BN [F-43m], N on B's site, charge -1, spin 1/2, about Cs symmetry, nucleus: B with 4 N at 1.55 to 1.61 Å, 3.11 Å from the atom with the most spin, mean of 2 alike by PBEsol on HSE06 geometries => isotropic ¹¹B hyperfine coupling a 5.49 MHz, axial ¹¹B hyperfine coupling b (A∥ = a + 2b) 1.40 MHz, quadrupole coupling eQVzz/h of ¹¹B 0.51 MHz, net spin on the atom (in its Voronoi cell) 0.005 electrons